Calculated properties

amorphous Tb0.9Ta0.1O1.37N0.15 on GaN by r2SCAN with hybrid band edges (remark: a learned potential made the glass; this method failed a lab check: barrier for electrons; 4f levels left out) => CBO (Tb0.9Ta0.1O1.37N0.15 relative to GaN) 1.433 eV
HfNi2Si2 on AlGaN2(0001) by r2SCAN with HSE06 band edges (remark: this method failed its lab check) => n-type SBH 1.05 eV, p-type SBH 3.13 eV
SrPd5(0001) (P6/mmm) on top of Al2Ge2O7(11-1) (C2/c) by r2SCAN+rVV10 => minimum atom–atom distance between film and substrate 2.15 angstrom
Sb2Te(0001) (P-3m1) contact to CdS(11-20) (P6_3mc) by r2SCAN+rVV10 with HSE06 band edges (remark: this method failed a lab check: a barrier's change between two metals on one substrate) => n-type SBH 0.52 eV, p-type SBH 1.67 eV
amorphous Al0.6La0.4O1.5 on monolayer MoS2 by r2SCAN with hybrid band edges (remark: a learned potential made the glass; this method failed its lab check) => CBO (Al0.6La0.4O1.5 relative to MoS2) 3.231 eV, VBO (barrier for holes) 1.006 eV
ZrPtGe(100) (Pnma) on top of ScTaO4(11-1) (P2/c) by r2SCAN+rVV10 (remark: this method failed a lab check: work of separation) => separation work 2.21 J/m^2
B in place of Ge or Si at the interface of NiSi0.5Ge0.5(10-1) on Si0.5Ge0.5(111), 1.88×10¹⁴ per cm² by r2SCAN meta-GGA (remark: the Fermi level reaches a band edge; an idealized interface; this method failed its lab check) => electron barrier change due to interface doping, ΦBn(doped) − ΦBn(clean) 0.31 eV
ZrSSe/In2Se3-up van der Waals heterostructure by r2SCAN+rVV10 => interlayer binding energy per unit area 13.74 meV/Å², vertical distance between the layers 3.393 angstrom, interfacial dipole shift 0.018 eV
Pd3P/Si(110) contact by r2SCAN meta-GGA => interface energy E_int -0.20 J/m^2
WSi2/Si(100) contact, with As segregated at the interface by r2SCAN with HSE06 band edges (remark: this method failed its lab check) => n-type SBH 0.44 eV, p-type SBH 0.68 eV
Lu(10-11) (P6_3/mmc) contact to GaTe(20-1) (C2/m) by r2SCAN+rVV10 with HSE06 band edges (remark: this method failed a lab check: a barrier's change between two metals on one substrate) => n-type SBH 1.16 eV, p-type SBH 0.49 eV
NiSi2/Si(100) contact, with Sn segregated at the interface by r2SCAN meta-GGA => interface energy E_int 0.66 J/m^2
Si_Ga or Si_In substitutional defect at the TiN(001)/In0.5Ga0.5As(001) interface, 1.44×10¹⁴ per cm² by r2SCAN meta-GGA (remark: a nearly equal site gives another shift; an idealized interface; this method failed its lab check on Si and Ge) => segregation energy from bulk In0.5Ga0.5As -0.46 eV
Hf(0001)/antifluorite-structured Li2O(110) stack by r2SCAN+rVV10 (remark: this method failed a lab check: a work of adhesion's change between two substrates) => ideal work of separation (W_sep) 1.67 J/m^2, work of adhesion Wad (at most 2γ_metal) 1.67 J/m^2, θc 103 °
SrF2(111) (Fm-3m) on top of Ir(111) (Fm-3m) by r2SCAN+rVV10 (remark: this method missed its lab check) => bulk static εzz of the film material (z along the film normal) 6.49, bulk ε∞,zz of the film material (z along the film normal) 2.18
LaSc0.5In0.5O3/LaScO3 heterostructure on a (001) LaSc0.5In0.5O3 substrate by a dielectric-dependent hybrid+SOC (remark: this method failed a lab check: barrier for electrons) => CBO (LaScO3 − LaSc0.5In0.5O3) -0.327 eV